Calculated properties

β-Si₃N₄(0001) surface terminated with 6.0 NH₂ and 6.0 NH per nm², band of the N-H stretch of weakly hydrogen-bonded NH bonded to two Si (mixed with the antisymmetric N-H stretch of weakly hydrogen-bonded NH2 bonded to Hf and Si; one mode per cell) at the reacting site after the step N-H* + Hf(NMe2)4 → N-Hf(NMe2)3* + HNMe2, cell covering 1.5 square nanometres / r²SCAN+rVV10 (remark: not checked against measurements; the product may have lower forms) / per-cell infrared absorption intensity for light polarized normal to the surface 2.7 km/mol
OH/H-terminated AlN(101̄0) (one OH on each surface Al, one H on each surface N), band of the bend of OH bonded to Al (mixed with the Al-O stretch of OH bonded to Al; the higher in wavenumber of 2 such; one mode per cell) at the reacting site after the step O-H* + MoO2Cl2 → O-MoO2Cl* + HCl, cell covering 0.9 square nanometres / PBEsol (remark: not checked against measurements; the product may have lower forms; rough, from few k-points) / IR intensity per cell summed over both in-plane directions 98 km/mol
α-cristobalite SiO2(101) with 4.9 single silanols per nm², band of the antisymmetric C-H stretch of CH3 bonded to O (6 modes per cell) at the reacting site before the step O-Hf(OMe)3* → O-HfH(OMe)2* + H2C=O (earlier: Hf(OMe)4 monomer binds at O-H and loses OMe as MeOH), 1.6 nm² cell / PBEsol (remark: not checked against measurements; rough, from few k-points) / IR intensity per cell summed over both in-plane directions 97 km/mol
clean Mo(110), band of the antisymmetric deformation of CH3 bonded to two Mo and Pt (the lower in wavenumber of 2 such; one mode per cell) at the reacting site after the step Pt(MeCp)Me3 → Pt(MeCp)Me2* + Me*, cell covering 1.1 square nanometres / PBEsol (remark: not checked against measurements; other bonds also changed, which the equation doesn't show; the product may have lower forms) / per-cell infrared absorption intensity for light polarized normal to the surface 0.8 km/mol